{"compound": "(301) Ru4Co3NaO12 surface", "space_group": "No. 204", "method": "r²SCAN", "surface formation energy [J/m²]": 1.66}
{"compound": "Re2Nb2Ba3K2O13", "space_group": "No. 38", "method": "HSE06", "calculated minimum vertical gap between the valence and conduction bands [eV]": 1.37}